Q: What does LC-ωPBE-D3(BJ)/SMD//B3LYP-D4 give for the Sn–O bond-breaking step in the wet etching of SnO₂ (modeled by the Sn(OH)₃-OSn(OH)₃ cluster) by aqueous HO₂⁻ with retention of the etchant's O–O bond (3 extra explicit H2O, [etchant] = 1 M, incoming ligand coordinates to the metal first) (remark: this method missed its lab check; the change with temperature is unreliable; rough, as its top isn't a saddle; the metal has fewer neighbors than in many solids, so may react far more easily than its film; the metal may hold too few waters; ωB97M-V's barriers on metals are below measured ones; forms with a further bridge, which can be much lower, were left out)?
A: The log10 of the Eyring rate per bond in s⁻¹ (80 °C, 1 mol/L of etchant) is 6.1.

Q: What does LC-ωPBE-D3(BJ)/SMD//B3LYP-D4 give for the aqueous cleavage of the Si-Si bond of Si(SiH3)(OH)2-SiH3 (a cluster model of silicon) by F⁻ (2 further explicit waters, etchant at 1 mol/L, associative path) (remark: this method missed its lab check; the change with temperature is unreliable)?
A: The log10 of the Eyring rate per bond in s⁻¹ (80 °C, 1 mol/L of etchant) is 4.0.

Task: estimate the LC-ωPBE-D3(BJ)/SMD//B3LYP-D4 result for the aqueous oxidation of the Ge-H bond of Ge(GeH3)3-H (a cluster model of germanium) by peracetic acid with HF (3 additional explicit water molecules, 1 M preassociated etchant, single-step oxidation) (remark: this method missed its lab check; the change with temperature is unreliable; B3LYP-D4 and ωB97M-V disagree, so the saddle may be misplaced; ωB97M-V's barriers for Ge and SiGe are far above those from measured etch rates).
Answer: log10 of the Eyring rate per bond in s⁻¹ (80 °C, 1 mol/L of preassociated etchant) -8.0

Q: What does ωB97M-V/C-PCM//B3LYP-D4 give for NH₄⁺-assisted Si–N cleavage by aqueous HF₂⁻ in the Si(CH₂SiH₃)(OH)₂-NHSiH₃ model of SiCN (associative mechanism, 3 additional explicit waters, preformed etchant complex at 1 mol/L) (remark: this method missed its lab check; the change with temperature is unreliable; ωB97M-V's Si-N barriers are far below those from measured etch rates)?
A: The log10 of the Eyring rate per bond in s⁻¹ (80 °C, 1 mol/L of preassociated etchant) is 1.0.

Task: estimate the PBE0-D3(BJ)/SMD//B3LYP-D4 result for the SiH₃-SnH₃ + CH3C(O)OOH reaction in water (Si-Sn bond oxidation, cluster model of SiGeSn) (3 extra explicit H2O, [etchant] = 1 M, multistep oxidation pathway) (remark: this method missed its lab check; the change with temperature is unreliable).
Answer: log10 of the Eyring rate per bond in s⁻¹ (80 °C, 1 mol/L of etchant) -2.5

Task: estimate the ωB97M-V/C-PCM//B3LYP-D4 result for HF₂⁻ attack on a GaF₂(H₂O)-OGa(OH)₂(H₂O) cluster representing Ga₂O₃ with Ga–O bond rupture in aqueous medium (3 extra explicit H2O, [etchant] = 1 M, incoming ligand coordinates to the metal first) (remark: this method missed its lab check; the change with temperature is unreliable; the metal has fewer neighbors than in many solids, so may react far more easily than its film; the metal may hold too few waters; ωB97M-V's barriers on metals are below measured ones; forms with a further bridge, which can be much lower, were left out).
Answer: log10 of the Eyring rate per bond in s⁻¹ (80 °C, 1 mol/L of etchant) 7.3

Task: estimate the r²SCAN-D4/SMD//B3LYP-D4 result for the aqueous cleavage of the Cd-Te bond of Cd(OH)(H2O)2-TeH (a cluster model of CdTe) by OH⁻ (3 further explicit waters, etchant at 1 mol/L, hydrolysis) (remark: this method missed its lab check; the change with temperature is unreliable; the metal has fewer neighbors than in many solids, so may react far more easily than its film; the metal may hold too few waters; ωB97M-V's barriers on metals are below measured ones).
Answer: log10 of the Eyring rate per bond in s⁻¹ (80 °C, 1 mol/L of etchant) 4.1

Q: What does LC-ωPBE-D3(BJ)/SMD//B3LYP-D4 give for the Si–C bond-breaking reaction between H2O and the organosilicate low-k model compound SiF₃-CH₃ in the aqueous phase (associative route in pure H₂O, 6 explicit waters in addition to the reactants) (remark: this method missed its lab check; the change with temperature is unreliable)?
A: The log10 of the Eyring rate per bond in s⁻¹ (80 °C, in pure water) is -9.5 and the log10 of the Eyring rate per bond in s⁻¹ (160 °C, in pure water) is -7.1.

Q: What does LC-ωPBE-D3(BJ)/SMD//B3LYP-D4 give for Si-N bond breaking by acid hydrolysis (H₃O⁺ in water, Si3N4 cluster model Si(NH₂)₃-NH₂) (1 M etchant, 4 more waters treated explicitly, associative channel) (remark: this method missed its lab check; the change with temperature is unreliable; ωB97M-V's Si-N barriers are far below those from measured etch rates)?
A: The log10 of the Eyring rate per bond in s⁻¹ (80 °C, 1 mol/L of etchant) is 7.0 and the log10 of the Eyring rate per bond in s⁻¹ (160 °C, 1 mol/L of etchant) is 8.5.

Task: estimate the PBE0-D3(BJ)/SMD//B3LYP-D4 result for OH⁻-induced Ge–O bond breaking in the oxidized-SiGe model compound Ge(OH)₃-OSiH₃ in water (no extra explicit H2O, [etchant] = 1 M, associative mechanism) (remark: this method missed its lab check; the change with temperature is unreliable; with so few waters the barrier may be far off).
Answer: log10 of the Eyring rate per bond in s⁻¹ (80 °C, 1 mol/L of etchant) 6.1

Task: estimate the PBE0-D3(BJ)/SMD//B3LYP-D4 result for HF₂⁻ attack on a Si(OSiH₃)(OH)₂-OSiH₃ cluster representing SiO₂ with Si–O bond rupture in aqueous medium (1 M etchant, 4 more waters treated explicitly, associative channel) (remark: this method missed its lab check; the change with temperature is unreliable).
Answer: log10 of the Eyring rate per bond in s⁻¹ (80 °C, 1 mol/L of etchant) 4.0

Q: What does PBE0-D3(BJ)/SMD//B3LYP-D4 give for the cleavage of the Ge–Se bond by HBr in water for the GeH₂(OH)-SeGeH₃ cluster model of GeSe (3 more waters included explicitly, 1 mol dm⁻³ etchant with its components already associated, proceeds directly with no adduct) (remark: this method missed its lab check; the change with temperature is unreliable; the vibrations don't confirm a saddle)?
A: The log10 of the Eyring rate per bond in s⁻¹ (80 °C, 1 mol/L of preassociated etchant) is 1.9.